Computed values

Within HSE06 on r2SCAN geometries, an O atom (bonded to 1 In and 2 Ga; 3.59 Å from the defect) at interstitial H (charge -1; as a hydroxyl; nearest metals In at 2.4 Å, Zn at 2.5 Å, Ga at 2.6 Å, Zn at 2.9 Å and In at 3.0 Å) in InGaZnO4 in the amorphous phase (remark: such values missed their lab check; a learned potential made the glass; the structure isn't a minimum in HSE06; it may ionize in a larger cell; metals trap two of the electrons, and in HSE06 such forms are almost never as stable as charge +1) is found to have a quadrupole coupling C_Q of ¹⁷O of 4.99 MHz.